{"compound": "Nb2CS MAX phase", "method": "r²SCAN+rVV10", "E_f [eV per atom]": -0.97}
{"compound": "orthorhombic Rb2K4S3", "space_group": "No. 40", "method": "DFT-HSE06", "calculated band-gap energy [eV]": 2.98}
{"compound": "monoclinic Cs2CoO2", "space_group": "No. 12", "method": "r²SCAN+rVV10", "mean atomic volume [Å^3/atom]": 28.2}
{"compound": "hexagonal LaOF", "space_group": "No. 189", "method": "DFT-HSE06", "calculated direct gap E_g^dir [eV]": 4.38}
{"compound": "orthorhombic CsZnScTe3", "space_group": "No. 63", "method": "DFT-HSE06", "calculated direct gap E_g^dir [eV]": 1.78}
{"compound": "tetragonal BaAuP", "space_group": "No. 109", "method": "DFT-PBE", "total magnetic moment per atom [μB per atom]": 0.00}
{"compound": "Fe2Cl3", "space_group": "Cm", "method": "r²SCAN+U+rVV10", "maximum local magnetic moment [Bohr magnetons]": 3.37, "J_s [T]": 0.00, "absolute value of the spin polarization at E_F [%]": 0.0, "ferromagnetic stabilization energy relative to the lowest competing magnetic order [meV per magnetic atom]": -10}
{"compound": "tetragonal TiCuGaAs", "space_group": "No. 129", "method": "r²SCAN+rVV10", "total magnetic moment per atom [μB per atom]": 0.00}
{"compound": "monoclinic PdSeS", "space_group": "No. 14", "method": "r²SCAN+rVV10", "ρ_calc [g cm⁻³]": 5.82, "formation energy with respect to competing phases [meV atom⁻¹]": 22, "atomization energy per atom [eV per atom]": 3.72}
{"compound": "hexagonal KCuAs", "space_group": "No. 194", "method": "DFT-r2SCAN", "total magnetic moment per atom [μB per atom]": 0.06}
{"compound": "orthorhombic Gd2WO6", "space_group": "No. 19", "method": "r²SCAN+U", "E_f [eV per atom]": -3.23, "expt.": "Gd2WO6 (C2/c): formation enthalpy = -2824 kJ/mol"}
{"compound": "orthorhombic K2ZnO2", "space_group": "No. 72", "method": "DFT-PBE", "mean atomic volume [Å^3/atom]": 17.6}